Simulation summary

Crystal & Symmetry & System & Functional & Remark & Result \\
\hline
polar orthorhombic (Pca21) HfO$_2$ with Ba on 3.12% of the cation sites and Mo on 3.12% of the cation sites & - & 0 GPa, one Hf$_{30}$BaMoO$_{64}$ quasirandom supercell, lowest of the unconstrained ferroelectric switching paths found, 32 formula units & HSE06 on r2SCAN+rVV10 geometries & - & computed bandgap (at the transition state) 3.57 eV \\
amorphous In-Ga-Zn-O (In:Ga:Zn = 1:4:1) & - & O atom (bonded to 3 Ga at 1.86 to 1.91 Å), quenched sample no. 7, free of defects & HSE06 on r2SCAN geometries & such values missed their lab check; a learned potential made the glass & ¹⁷O quadrupole coupling C_Q (eQV_zz/h) 4.60 MHz \\
O vacancy in amorphous In–Zn–O with a cation ratio In:Zn of 1:2 & - & - & HISS & a learned potential made the glass; not checked against measurements & standard deviation over samples of the long-range migration barrier from the deepest site, charge +2 0.24 eV \\
SiO$_2$(0001) (α-quartz, bare, siloxane termination) & - & reaction SiH(NMe2)3 → SiH(NMe2)2* + NMe2* (dissociative adsorption), calculated in a cell of 1.44 square nanometers & r2SCAN+rVV10 & this method missed its lab check on barriers; may be largely strain & activation energy from the adsorbed state 3.58 eV; TS energy relative to isolated reactants 3.09 eV; overall barrier E$_b$ (biggest climb from any state to a downstream state in the energy diagram) 3.58 eV \\
Cu & Fm-3m & Nb on Cu's site at the 1/2⟨110⟩ 60° dislocation, Burgers vector 1/2⟨110⟩, line along ⟨110⟩, glide plane (111), one defect per 7.6 Å of line & DFT-PBEsol & - & distance between Nb and its closest neighboring atom in the bulk 2.55 Å; q_Löwdin(Nb), bulk -0.55 e \\
β-Ga$_2$O$_3$ (space group C2/m) doped with 3.2×10²¹ cm⁻³ V (8.33% substitution on the Ga sublattice) & - & periodic neutral impurity centers, 6 O in the first coordination shell, pristine r2SCAN lattice vectors, non-SOC calculation & DFT-r2SCAN & not checked against measurements; other states lie between the host-like edges & computed Δ(E$_C$ − E$_V$) on doping for the host-like band edges 0.258 eV \\
bare MgO(100) & - & surface O atom (bonded to 5 Mg, and to B of the adsorbate; 0.3 Å above the adsorbate-free surface's top heavy atom) beside reacted B2H6 (rearranged), coverage 0.71 per nm² & HSE06 ΔSCF on r2SCAN+rVV10 geometries & its lab check passed, but had no case like this; other products may be lower & O 1s BE (vs. E$_{vac}$ of the adsorbate-free surface, one-point calibration to experiment) 535.53 eV; oxygen 1s core-electron binding energy shift (ΔCEBE) from the same level in the substrate 1.83 eV \\
reactant complex of the gas-phase protolysis WOF4 + (CH3)2NNH2 → WO(CH3N(CH3)NH)F3 + HF & - & singlet spin state & r2SCAN-D4//ωB97X-D3(BJ) & not checked against measurements & relative enthalpy ΔH at 298 K (isolated reactants taken as zero) -105.3 kJ/mol \\
amorphous In-Ga-Zn oxide (In:Ga:Zn = 1:1:4) & - & Zn atom (bonded to 4 O; 3.80 Å from the defect) at an O vacancy with one H 3.8 Å away (charge -1; as H on metal; the missing O was bonded to 1 In, 1 Ga and 2 Zn; the metals nearest to the vacant site are Zn at 1.6 Å, In at 1.6 Å, Zn at 2.1 Å, Zn at 2.4 Å and Ga at 2.9 Å) & DFT-r2SCAN & not checked against measurements; a learned potential made the glass; it may ionize in a larger cell; metals trap two of the electrons, and in HSE06 such forms are almost never as stable as charge +1; without the cell's charged background, about 0.2 eV higher per unit of positive charge; with the core hole its sign may differ & Zn 1s XPS binding energy shift (initial-state approximation) referenced to the mean of all Zn sites in the defect-free film 0.15 eV; initial-state ΔBE(Zn 1s) vs. the same atom without the defect 0.15 eV \\
freestanding (001)-oriented ZrO$_2$ thin film 3 cation layers thick, cut from the ferroelectric orthorhombic Pca2_1 phase & - & bare slab, polar direction along c & one-shot HSE06 on r2SCAN+rVV10 orbitals and geometries & this method missed its lab check; it may have no barrier to the lower form; only metastable; the k-mesh can miss a band edge & ionisation energy from the bulk band edge (polarisation's positive face) 7.04 eV; ionisation potential from the bulk valence band maximum at the negatively polarised face 9.29 eV \\
a-In-Zn-O (cation ratio In:Zn = 1:5) & - & Zn atom (neighbours O at 1.98, 1.98 and 2.05 Å; H at 1.74 Å; nearest metal Zn at 2.89 Å; 1.74 Å from the defect) at an O vacancy holding one H (charge -1; as H on metal; the missing O was bonded to 1 In and 3 Zn; nearest metals Zn at 1.9 Å, Zn at 2.0 Å, Zn at 2.1 Å, In at 2.6 Å and Zn at 3.1 Å) & DFT-r2SCAN & such values missed their lab check; a learned potential made the glass; metals trap two of the electrons, and in HSE06 such forms are almost never as stable as charge +1; the sign means little, as η is near 1 & C_Q(⁶⁷Zn) -11.3 MHz; η$_Q$ 0.91 \\
3C-SiC & F-43m & Ru on Si's site, net spin 1 μB at charge +1 and 0 μB at charge 0 & DFT-HSE06 & such values missed their lab check & energy released on relaxing charge state +1 from the equilibrium geometry of charge state 0 to its own 0.23 eV; Huang–Rhys factor for lattice relaxation after the charge-state change 0 → +1, evaluated in charge state +1 2.7; ħΩ (charge +1, +1/0 configuration coordinate) 73 meV; energy released on relaxing charge state 0 from the equilibrium geometry of charge state +1 to its own 0.23 eV; Huang–Rhys factor for lattice relaxation after the charge-state change +1 → 0, evaluated in charge state 0 2.7; ħΩ (charge 0, +1/0 configuration coordinate) 75 meV \\